Computed values

r²SCAN with HSE06 band edges run on corundum-type indium sesquioxide, carbon at the oxygen position (C_O) (remark: further charges may be stable) finished: FWHM at 300 K of the luminescence from hole capture by a centre of charge +3 = 0.70 eV
r²SCAN with HSE06 band edges run on monoclinic LaCuSe2 [P21/c, No. 14], lanthanum on the copper site (La_Cu) finished: number of unpaired spins in charge state +2 = 0.00, number of unpaired spins in charge state +1 = 1
r2SCAN run on rhombohedral SrAg4Sb2 [R-3m, No. 166], dilute limit of Si doping (remark: it replaces Sb) finished: enthalpy of solution at saturation = 0.91 eV, volume change of the host lattice = -9.0 Å³ per solute atom
r²SCAN+rVV10 with HSE06 band edges run on monoclinic SiSeS [C2/m, No. 12], fluorine at the sulfur position (F_S) finished: (+/0) CTL above the VBM = 1.15 eV, (+/0) CTL below the CBM = 2.00 eV, (0/-) CTL above the VBM = 2.09 eV, (0/-) CTL below the CBM = 1.05 eV
r2SCAN run on orthorhombic CaCuO2 [Cmmm, No. 65], (111)-oriented surface, terminated by O over CaCu, O and CaCu, from the bulk band edges finished: conduction band minimum below the vacuum level = 3.8 eV
HSE06 run on gallium(III) nitride, scandium–lithium defect pair (Sc_Ga–Li_i) finished: pairing energy (Fermi energy at the valence band edge, positive means attraction) = 0.10 eV, pairing energy (Fermi energy at mid-gap, positive means attraction) = 0.10 eV, pairing energy (Fermi energy at the conduction band edge, positive means attraction) = 0.10 eV, pairing energy (neutral defects, positive means attraction) = 0.10 eV
r2SCAN run on tetragonal BaMn2P2 [I4/mmm, No. 139], (101)-oriented surface, terminated by P over Mn finished: directionally averaged tensile surface stress = -0.2 N/m
r²SCAN with HSE06 band edges run on Li4SeO5 [C2/c], F on O's site, site 8f at 0.18 0.33 0.66 finished: (+/0) CTL above the VBM = 2.98 eV, (+/0) CTL below the CBM = 1.83 eV, (0/-) CTL above the VBM = 3.55 eV, (0/-) CTL below the CBM = 1.26 eV